Computed values

We ran r2SCAN-D4//rev-vdW-DF2 on solid Sn(C9H16NS2)2(C4H9)2 (C9H16NS2 has SMILES CCN(C(=S)[S-])C1CCCCC1, C4H9 has SMILES [CH2-]CCC) (disordered molecular crystal modeled as ordered, space group P-1, 2 formula units in the primitive cell) (remark: the same calculation in rev-vdW-DF2 missed its lab check on differences between like compounds) and found that its sublimation energy at 0 K without ZPE is 185.2 kJ mol⁻¹, its latent heat of sublimation at 298 K, estimated by subtracting 2RT from the static energy is 180.2 kJ mol⁻¹ and its static sublimation energy (D4 dispersion term only) is 126.7 kJ mol⁻¹.
We ran LC-ωPBE-D3(BJ)/SMD//B3LYP-D4 on the aqueous cleavage of the Zr-O bond of Zr(OH)2F-OZr(OH)3 (a cluster model of ZrO2) by H2O2 (keeping its O-O bond) (3 further explicit waters, etchant at 1 mol/L, a path on which the metal first binds the new group) (remark: this method missed its lab check; no saddle was found, so a constrained structure stands in for it; includes the metal's uptake of water; the metal may hold too few waters; forms with a further bridge, which can be much lower, were left out) and found that its Gibbs free energy change at 25 °C from the separated reactants to transition state 1 (Zr-O bond-forming step) is -32.5 kJ mol⁻¹.
We ran scalar-relativistic r2SCAN on a single gas-phase pair of neutral Fe and Kr atoms (for the lowest state found, signed by the polarity of the krypton end) and found that its net electric dipole at a pair distance of 1.2 Å is -0.80 D, its net electric dipole at a pair distance of 1.3 Å is -1.07 D, its net electric dipole at a pair distance of 1.4 Å is -0.92 D, its net electric dipole at a pair distance of 1.5 Å is -0.66 D, its net electric dipole at a pair distance of 1.6 Å is -0.33 D and its net electric dipole at a pair distance of 1.8 Å is 3.81 D.
We ran r2SCAN meta-GGA on an extra Mg atom in hydrogenated amorphous silicon nitride (SiN:H) with 20% H (charge +2, Fermi level at mid-gap, mean over cells' lowest sites) (remark: not checked against measurements; the glass is a bond-switching model; the guest binds to a flaw of the glass in some cells) and found that its incorporation energy with respect to bulk Mg is 0.30 eV and its insertion energy relative to an isolated Mg atom is -1.41 eV.
We ran LAK on r2SCAN geometries on an O atom (bonded to 1 In and 2 Zn; 3.33 Å from the defect) at interstitial H (charge -1; as H on metal; nearest metals Ga at 1.7 Å, Zn at 1.8 Å, Zn at 2.1 Å, Zn at 3.3 Å and Ga at 3.7 Å) in amorphous InGaZnO4 of low density (5.53 g/cm³) (remark: such values missed their lab check; a learned potential made the glass; usually not the lowest form at this charge; includes a lasting rearrangement of the glass) and found that its oxygen-17 quadrupolar coupling C_Q is 3.83 MHz.
When the etch step (*Si)2(*SiH)Si(OH) + HF(g) + H2O(g) → (*Si)2(*SiH)SiF + H2O(g) + H2O(g) (HF replacing OH, with H2O as the proton's relay) on Si(100)-(2×1), with one OH and one H on each dimer, and every OH on the same side of the row (1.18 nm² cell) is calculated with ωB97M-V//r2SCAN+rVV10 (remark: r2SCAN+rVV10 missed its lab check on barriers; a higher saddle may lie on the way), the activation energy E_a, referenced to the adsorbed state is 0.78 eV, the transition-state energy vs. reactants at infinite separation is -0.59 eV, the E_a,rev (from the adsorbed products) is 0.53 eV and the highest overall barrier between any state and a later state, with the desorption step counted is 1.04 eV.
When the reaction IrCp(CO)* → Ir(CO)* + (Cp)* on Al/Ir-terminated IrAl(110) is calculated with harmonic transition-state theory on rev-vdW-DF2 (remark: this method missed its lab check on barriers), the 200 °C forward rate constant, log10(k/s⁻¹) is 2.7, the 300 °C forward rate constant, log10(k/s⁻¹) is 4.5, the 400 °C forward rate constant, log10(k/s⁻¹) is 5.7 and the lg(k_rev/s⁻¹) at 300 °C, site-normalised, unit coverages is 9.0.
When F migration by the interstitial mechanism in TiSi2 (Cmcm) is calculated with PBEsol on rescaled r2SCAN geometries (remark: not checked against measurements), the migration energy E_m within the (010) plane excluding ZPE is 0.39 eV and the E_m in the (010) plane (incl. r2SCAN ZPE) is 0.38 eV.
When randomly distributed Si_Mo substitutional defects in cubic Mo3Si (Pm-3n, no. 223) (c = 12.0/100 per lattice site, or 16% relative to Mo sites only) is calculated with r2SCAN on PBEsol geometries, the approx. Si share of PDOS(E_F) is 5 % and the approx. Mo share of PDOS(E_F) is 95 %.
We ran r2SCAN+rVV10 on the reaction HfI4 → HfI3* + I* at a full inhibitor layer of acetylacetone (enol) (bound by Hacac → C5H7O2* + ½ H2; 2.5 per nm²) on bare Ru(0001) (1.57 nm² cell) (remark: not checked against measurements; other bonds change too; the inhibitors move aside, over an unknown barrier) and found that its ΔE, separated reactants → adsorbed products is -2.25 eV.
When lanthanum-doped wurtzite AlN (33.3% of cation sites) (σ = 0, single SQS configuration, Al32La16N48) is calculated with GGA-PBEsol (remark: the same calculation in r2SCAN+rVV10 missed its lab check), the ion-clamped dielectric constant perpendicular to c is 6.69 and the high-frequency dielectric constant parallel to the c axis is 6.64.
When t-Hf0.5Zr0.5O2 (space group P42/nmc) with 12.5% Nb on the cation sublattice and 3.12% compensating cation vacancies per cation site (σ = 0, single SQS configuration, Zr14Hf13Nb4O64) is calculated with r2SCAN+rVV10 (remark: not checked against measurements; the tetragonal cell is distorted, and is tetragonal only on average), the bulk modulus K (VRH) is 190 GPa and the polycrystalline shear modulus in the Hill approximation is 52 GPa.
We ran DD-PBE0 on HSE06 geometries on a platinum-for-silicon substitution in alpha-quartz SiO2 (P3221, no. 154) (charge 0, spin 1, about C2 symmetry, nucleus: Pt with 4 O at 1.87 to 1.89 Å, part of the defect and with the most spin) and found that its Voronoi atomic spin population ρ is 1.093 electrons.
We ran r2SCAN+rVV10 on the reaction HfCp(OMe)3 → Hf(C5H5)(OMe)2* + OMe* (HfCp(OMe)3 = (cyclopentadienyl)trimethoxohafnium) on amorphous TiO2 with 4.1 OH/nm² (1.46 nm² supercell) (remark: this method missed its lab check on barriers; one patch of a glass that a learned potential made; the saddle may be that of another motion) and found that its activation energy E_a referenced to the adsorbed state is 0.67 eV and its E_TS − E(separated reactants) is -1.72 eV.
We ran r2SCAN+rVV10 on C2H4/c-TaN(100), clean surface, distorted (intact molecule, surface coverage 0.65 nm^-2) (remark: this method missed its lab check; the thin slab distorts; the surface is metastable, as it has a lower form) and found that its adsorption energy (negative if bound) is -1.70 eV.
When SiCl3 adsorbed on tetragonal MoSi2(110) with mixed Mo/Si termination is calculated with RPBE//rev-vdW-DF2 (remark: the same calculation in rev-vdW-DF2 missed its lab check), the ΔE_form with HCl, SiH4 and H2 gases as the energy reference is -2.56 eV.
We ran r2SCAN meta-GGA on a Ga atom (bonded to 5 O; to 4 O without the defect; 3.61 Å from the defect) at interstitial H (charge -1; as a hydroxyl; nearest metals Ga at 2.4 Å, Ga at 2.4 Å, Ga at 2.8 Å, Ga at 3.0 Å and Ga at 3.3 Å) in Ga2O3 (amorphous) (remark: not checked against measurements; a learned potential made the glass; metals trap two of the electrons, and in HSE06 such forms are almost never as stable as charge +1; includes a lasting rearrangement of the glass; without the cell's charged background, about 0.2 eV higher per unit of positive charge; with the core hole its sign may differ) and found that its initial-state Ga 1s core-level shift (CLS) from the mean Ga binding energy in the defect-free film is 0.12 eV and its Ga 1s binding energy shift in the initial-state approximation, relative to the same atom without the defect is -0.12 eV.
When an O atom (bonded to 1 Ga and 3 Zn; 3.94 Å from the defect) at interstitial H (charge -1; as H on metal; nearest metals Zn at 1.6 Å, Zn at 1.9 Å, Zn at 2.6 Å, Zn at 2.8 Å and Zn at 2.9 Å) in amorphous In-Ga-Zn oxide (In:Ga:Zn = 1:1:4) is calculated with r2SCAN meta-GGA (remark: such values missed their lab check; a learned potential made the glass; usually not the lowest form at this charge; includes a lasting rearrangement of the glass), the oxygen-17 quadrupolar coupling C_Q is 2.45 MHz and the asymmetry η_Q of the quadrupole coupling tensor is 0.80.
We ran HSE06 hybrid DFT on an iron interstitial defect in GaN (charge +1, spin 3/2, about C3v symmetry, nucleus: Ga with 4 N at 1.92 to 2.01 Å and 1 Fe at 2.53 Å, 2.53 Å from the atom with the most spin, mean of 3 alike) and found that its Voronoi atomic spin population ρ is -0.001 electrons, its s-projected spin magnetization within the atom's PAW sphere is -0.001 electrons and its local p-channel spin population (PAW-sphere projection) is -0.001 electrons.
When the band of the C-C stretch of CH bonded to C and Si (one mode per cell) at the reacting site after the step C2H2(g) → C2H2* (at the two atoms of one dimer (bare Si and bare Si)) on otherwise H-covered 3C-SiC(001)-2×1 (cell area 1.5 nm²) is calculated with GGA-PBEsol (remark: not checked against measurements; the product may have lower forms), the surface-normal component of the infrared intensity per cell is 0.2 km/mol.
When C_i near the SiO2/4H-SiC interface on the polar c-plane faces (0.7 Å into the 4H-SiC from interface 2, the C face, (000-1), of 4H-SiC against SiO2, bonded to 1 C + 3 Si at charge +2, bonded to 1 C + 1 H + 2 Si at charge -2) is calculated with HSE06 hybrid DFT (remark: one site in one model), the net spin moment of the cell at charge 0 is 0.00 μB, the shortest bond length of the C atom, to C, charge state 0 is 1.525 Å and the intrinsic atomic orbital (IAO) partial charge of C in charge state 0 is -0.78 e.
When SiCl2CH3* → CH3* + SiCl2* on Si-terminated PtSi(011) (b < a < c) is calculated with harmonic transition-state theory on rev-vdW-DF2 (remark: this method missed its lab check on barriers), the 200 °C forward rate constant, log10(k/s⁻¹) is -1.6, the 300 °C forward rate constant, log10(k/s⁻¹) is 0.9, the 400 °C forward rate constant, log10(k/s⁻¹) is 2.6 and the lg(k_rev/s⁻¹) at 300 °C, site-normalised, unit coverages is -1.5.
When the gas-phase reaction Hf(iPr)Cl3 → HfCl3 + iPr is calculated with a collision-limit estimate on ωB97M-V//PBE0-D3(BJ) (remark: not checked against measurements), the maximum possible log10 k∞ at 200 °C, k∞ in s⁻¹ is -12.5, the maximum possible log10 k∞ at 300 °C, k∞ in s⁻¹ is -7.0 and the maximum possible log10 k∞ at 400 °C, k∞ in s⁻¹ is -3.1.
We ran r2SCAN on r2SCAN+rVV10 geometries on a surface O atom (bonded to 2 Hf; accepting an H bond from N; 1.4 Å below the adsorbate-free surface's top heavy atom) beside reacted Sn(NMe2)4 (turned into C8H25N4Sn (with H from the slab, on Hf and O)) on amorphous HfO2 with 6.7 OH per nm² (coverage 0.84 per nm²) (remark: one small patch, and a learned potential made the glass; other products may be lower) and found that its Q_Bader of O (ground state) is -1.26 e and its Bader charge of O with the core hole (hole charge included) is -0.76 e.